DFT results

wurtzite ZnO with Cd on 8.33% of the cation sites, (0001) film at -2% biaxial strain, one quasi-random Zn44Cd4O48 cell, single domain by LDA (remark: not checked against measurements) → elastic constant C11 212 GPa, elastic constant C12 142 GPa, elastic constant C13 133 GPa, elastic constant C33 268 GPa, elastic constant C44 31 GPa
polar orthorhombic (Pca21) Hf0.5Zr0.5O2 with La on 12.5% of the cation sites and F on 6.25% of the anion sites, stress-free, one quasi-random Hf14Zr14La4O60F4 cell, single domain, axis 1 the long one and 3 along the polarization as counted from fluorite by PBEsol (remark: not checked against measurements) → elastic constant C11 306 GPa, elastic constant C22 342 GPa, elastic constant C33 352 GPa, elastic constant C23 133 GPa, elastic constant C13 112 GPa, elastic constant C12 127 GPa
polar orthorhombic (Pca2_1) Hf$_{0.5}$Zr$_{0.5}$O$_{2}$, La on 12.5% of cation sites, Ti on 6.25% of cation sites, compensating O vacancies on 3.12% of O sites, σ = 0, Hf$_{13}$Zr$_{13}$La$_{4}$Ti$_{2}$O$_{62}$ SQS (one configuration), monodomain, direction 1 = longest axis, direction 3 = +P defined from the fluorite structure by r²SCAN (remark: not checked against measurements) → elastic constant C11 282 GPa, elastic constant C22 342 GPa, elastic constant C33 339 GPa, elastic constant C23 122 GPa, elastic constant C13 89 GPa, elastic constant C12 122 GPa
Al,Cl-codoped polar orthorhombic ZrO$_{2}$ (Pca2₁) with Al on 6.25% of cation sites and Cl on 3.12% of anion sites, σ = 0, Zr$_{30}$Al$_{2}$O$_{62}$Cl$_{2}$ SQS (one configuration), monodomain, direction 1 = longest axis, direction 3 = +P defined from the fluorite structure by r²SCAN (remark: not checked against measurements) → elastic constant C11 252 GPa, elastic constant C22 360 GPa, elastic constant C33 362 GPa, elastic constant C23 119 GPa, elastic constant C13 64 GPa, elastic constant C12 98 GPa
polar orthorhombic (Pca2_1) Hf$_{0.5}$Zr$_{0.5}$O$_{2}$, La on 6.25% of cation sites, Gd on 6.25% of cation sites, compensating O vacancies on 3.12% of O sites, σ = 0, Hf$_{14}$Zr$_{14}$La$_{2}$Gd$_{2}$O$_{62}$ SQS (one configuration), monodomain, direction 1 = longest axis, direction 3 = +P defined from the fluorite structure by r2SCAN+rVV10 (remark: not checked against measurements) → elastic constant C11 326 GPa, elastic constant C22 362 GPa, elastic constant C33 365 GPa, elastic constant C23 132 GPa, elastic constant C13 118 GPa, elastic constant C12 140 GPa
polar o-Hf$_{0.25}$Zr$_{0.75}$O$_{2}$ with 6.25% of the cations replaced by Sr and 3.12% of the O sites left vacant as compensation, σ = 0, Zr$_{23}$Hf$_{7}$Sr$_{2}$O$_{62}$ SQS (one configuration), monodomain, direction 1 = longest axis, direction 3 = +P defined from the fluorite structure by PBEsol (remark: not checked against measurements) → elastic constant C11 334 GPa, elastic constant C22 331 GPa, elastic constant C33 336 GPa, elastic constant C23 113 GPa, elastic constant C13 110 GPa, elastic constant C12 133 GPa
Mg/Mo co-substituted Pca2₁ ZrO$_{2}$ (Mg on 6.25% of cation sites, Mo on 6.25% of cation sites), σ = 0, Zr$_{28}$Mg$_{2}$Mo$_{2}$O$_{64}$ SQS (one configuration), monodomain, direction 1 = longest axis, direction 3 = +P defined from the fluorite structure by r²SCAN (remark: not checked against measurements) → elastic constant C11 253 GPa, elastic constant C22 346 GPa, elastic constant C33 350 GPa, elastic constant C23 105 GPa, elastic constant C13 60 GPa, elastic constant C12 88 GPa
w-ZnS:Ca with Ca at 25% of cation sites, zero pressure, one Zn$_{36}$Ca$_{12}$S$_{48}$ SQS, single-domain state by HSE06 (remark: not checked against measurements) → elastic constant C11 85 GPa, elastic constant C12 47 GPa, elastic constant C13 42 GPa, elastic constant C33 73 GPa, elastic constant C44 20 GPa
polar orthorhombic (Pca21) HfO2 with Na on 6.25% of the cation sites and compensating vacancies on 4.69% of the O sites, stress-free, one quasi-random Hf30Na2O61 cell, single domain, axis 1 the long one and 3 along the polarization as counted from fluorite by r²SCAN (remark: not checked against measurements) → elastic constant C11 278 GPa, elastic constant C22 383 GPa, elastic constant C33 397 GPa, elastic constant C23 133 GPa, elastic constant C13 97 GPa, elastic constant C12 133 GPa